Computed values

Compound	Method	Remark	Shortest distance to an S atom at the most stable adsorption site [angstrom]	Height above the topmost atom of the clean surface at the most stable adsorption site [angstrom]	net Bader charge at the lowest-energy adsorption site [e]	abs(μ_spin) on the adatom (Hirshfeld, lowest site) [μB]
isolated Cr atom adsorbed on the basal plane of single-layer 1T-ZrS2	r2SCAN+rVV10	may depend on the cell and k-mesh	2.33	0.86	0.99	3.94